| crystal | system | theory | remark | result |
|---|---|---|---|---|
| reaction SiH4* → SiH3* + H* on Rh(111) precovered with 1.3 hfac per nm² | 1.57 nm² cell, hfac: hexafluoroacetylacetonate | harmonic transition-state theory on r2SCAN+rVV10//rev-vdW-DF2 | the same calculation in rev-vdW-DF2 missed its lab check on clean surfaces' barriers; no saddle, as the path falls straight to the products; the slab's lower magnetic state isn't used; further bonds break past the saddle | base-10 logarithm of the per-site reverse rate constant in s⁻¹ at 300 °C and unit coverages -13.8; log10(s_r) at 300 °C, with s_r the reactive sticking coefficient without blocking by the layer -0.2 |
| surface reaction H2(ad) → 2 H(ad) on Ru(0001) with coadsorbed CO (5.9 nm⁻²) | 1.02 nm² cell | harmonic transition-state theory on rev-vdW-DF2 | this method missed its lab check on clean surfaces' barriers | base-10 logarithm of the per-site reverse rate constant in s⁻¹ at 300 °C and unit coverages 7.0; log10(s_r) at 300 °C, with s_r the reactive sticking coefficient without blocking by the layer 0.0 |
| the reaction Al(CH3)3I* + Cu* → Al(CH3)2I* + Cu(CH3)* on Cu(111) | - | harmonic transition-state theory on optB88-vdW//rev-vdW-DF2 | the same calculation in rev-vdW-DF2 missed its lab check on barriers; the path may rise further; only an estimate, as no saddle converged | base-10 logarithm of the per-site reverse rate constant in s⁻¹ at 300 °C and unit coverages 2.6 |
| Zn(C2H5)Cl(ads) → ZnCl(ads) + C2H5(ads) on Ir(111) | - | harmonic transition-state theory on RPBE//rev-vdW-DF2 | - | base-10 logarithm of the per-site reverse rate constant in s⁻¹ at 300 °C and unit coverages 0.8; log10 of the reaction probability per incident gas molecule at 300 °C -5.8 |
| SiF2I2(ads) → SiFI2(ads) + F(ads) on Ti5Si3(0001) with mixed Si/Ti termination | - | harmonic transition-state theory on r2SCAN+rVV10//rev-vdW-DF2 | the same calculation in rev-vdW-DF2 missed its lab check on barriers; run without spin, with rev-vdW-DF2's change with spin added; the program warned about an electronic state; the barrier may be too low, as DFT didn't follow the whole path; it probably has a faster way to split | base-10 logarithm of the per-site reverse rate constant in s⁻¹ at 300 °C and unit coverages -3.9; log10 of the reaction probability per incident gas molecule at 300 °C 0.0 |
| decomposition of Al(CH3)3* to Al(CH3)2* + CH3* on acac-covered Al/Sc-terminated Al3Sc(111) at 2.5 acac/nm² | 2.03 nm² cell, acac: acetylacetonate | harmonic transition-state theory on RPBE//rev-vdW-DF2 | the layer rearranges into a higher form than its reference, and a lower one may exist | base-10 logarithm of the per-site reverse rate constant in s⁻¹ at 300 °C and unit coverages 1.3; log10(s_r) at 300 °C, with s_r the reactive sticking coefficient without blocking by the layer -15.3 |
| CH2CHCH2* → CH2CHCH* + H* (MnP-type RhSi(011), b < a < c, Si-terminated, precovered with 10.1 Si nm⁻²) | 1.58 nm² cell | harmonic transition-state theory on rev-vdW-DF2 | this method missed its lab check on clean surfaces' barriers; the surface itself rearranges; the search may have missed a lower arrangement of the layer | base-10 logarithm of the per-site reverse rate constant in s⁻¹ at 300 °C and unit coverages -4.9 |
| surface reaction SiH2Cl2* → SiH2Cl* + Cl* on the silicon-terminated (111) face of C54-phase TiSi2 at an initial CH3 coverage of 10.3 per nm² | 1.36 nm² cell | harmonic transition-state theory on rev-vdW-DF2 | this method missed its lab check on clean surfaces' barriers; the surface itself rearranges; the layer rearranges into a higher form than its reference, and a lower one may exist; an adsorbed state may be short-lived; the layer has a lower arrangement that the search missed; the layer rearranges into a lower form than its reference; may include a further rebuilding of the surface; the barrier may be too low, as DFT didn't follow the whole path; may be too fast, as any rise to the separated fragments isn't counted | base-10 logarithm of the per-site reverse rate constant in s⁻¹ at 300 °C and unit coverages 3.0 |
| HCl* dissociation into Cl* and H* on F-precovered, Si-terminated tetragonal WSi2(112) (12.1 F/nm²) | 1.24 nm² cell | harmonic transition-state theory on RPBE//rev-vdW-DF2 | the surface itself rearranges; the layer rearranges into a higher form than its reference, and a lower one may exist; the layer has a lower arrangement that the search missed; the search may have missed a lower arrangement of the layer; may include a further rebuilding of the surface; the saddle is mainly another motion than the bond's breaking | base-10 logarithm of the per-site reverse rate constant in s⁻¹ at 300 °C and unit coverages -2.0 |
| Cl elimination from adsorbed SiCl4 to adsorbed SiCl3 on Si-terminated PtSi(011) (lattice axes b < a < c) carrying 10.1 Pt/nm² | 1.58 nm² cell | harmonic transition-state theory on RPBE//rev-vdW-DF2 | the surface itself rearranges; an adsorbed state may be short-lived | base-10 logarithm of the per-site reverse rate constant in s⁻¹ at 300 °C and unit coverages -1.9 |
| reaction Al(CH3CH(CH2)CH3)2(MeCp)* → Al(CH3CH(CH2)CH3)2* + (MeCp)* on Al-terminated D023-ZrAl3(110) | - | harmonic transition-state theory on RPBE//rev-vdW-DF2 | - | base-10 logarithm of the per-site reverse rate constant in s⁻¹ at 300 °C and unit coverages 3.5; log10 of the reaction probability per incident gas molecule at 300 °C -11.4 |
| reaction Ni(dmap)2* → Ni(dmap)* + dmap* on Al-terminated NiAl(100) | dmap: 1-dimethylamino-2-propoxide | harmonic transition-state theory on optB88-vdW//rev-vdW-DF2 | the same calculation in rev-vdW-DF2 missed its lab check on barriers | base-10 logarithm of the per-site reverse rate constant in s⁻¹ at 300 °C and unit coverages 4.7; log10 of the reaction probability per incident gas molecule at 300 °C 0.0 |